DFT results

low-density amorphous structure of InGaZnO₄ at 4.75 grams per cubic centimetre, O atom (bonded to 3 In and 1 Ga; 2.61 Å from the defect) at interstitial H (charge -1; as H on metal; nearest metals Ga at 1.7 Å, In at 2.0 Å, In at 2.4 Å, In at 3.2 Å and Ga at 3.4 Å) by r2SCAN meta-GGA (remark: not checked against measurements; a learned potential made the glass; usually not the lowest form at this charge; without the cell's charged background, about 0.2 eV higher per unit of positive charge; with the core hole its sign may differ) → initial-state O 1s core-level shift (CLS) from the mean O binding energy in the defect-free film 0.29 eV, initial-state contribution to the O 1s binding energy shift, referenced to the same atom with no defect present -0.62 eV